r2SCAN+rVV10 gives a single silver adatom on tantalum (110) subjected to 1.5% in-plane biaxial compression a shortest distance to an Ta atom at the transition state of the lowest-barrier hop of 2.72 angstrom, a height above the topmost atom of the clean surface at the saddle point of the lowest-barrier hop of 2.25 angstrom, a Bader charge at the saddle point of the lowest-barrier hop of -0.36 e and a magnitude of the Hirshfeld atomic spin population N↑ − N↓ of the adatom at the easiest hop's saddle point of 0.00 Bohr magnetons. rev-vdW-DF2 gives a single C adatom on bare cubic TaN(100), distorted (remark: a soft, vacancy-free slab, unlike the real crystal) a shortest distance to an Ta atom at the transition state of the lowest-barrier hop of 2.02 angstrom, a height above the topmost atom of the clean surface at the saddle point of the lowest-barrier hop of 1.04 angstrom, a Bader charge at the saddle point of the lowest-barrier hop of -0.92 e and a magnitude of the Hirshfeld atomic spin population N↑ − N↓ of the adatom at the easiest hop's saddle point of 0.00 Bohr magnetons.